{"compound": "bare (001) surface of C54-TiSi2", "system": "surface Ti atom (bonded to 7 Si, and to Cl and Al of the adsorbate; level with the adsorbate-free surface's top heavy atom) beside intact adsorbed AlCl3, at a coverage of 0.64/nm²", "method": "r2SCAN ΔSCF on r2SCAN+rVV10 geometries", "remark": "its lab check passed, but had no case like this; the thin slab distorts; the surface is metastable, as it has a lower form; at best metastable, as a reacted form is lower; a bond of the surface opens", "core-level Ti 2p3/2 binding-energy shift (relative to the substrate's own line) [eV]": 0.64, "initial-state part of the Ti 2p3/2 shift (relative to the substrate's own line) [eV]": 1.00, "final-state (screening) part of the Ti 2p3/2 shift (relative to the substrate's own line) [eV]": -0.36}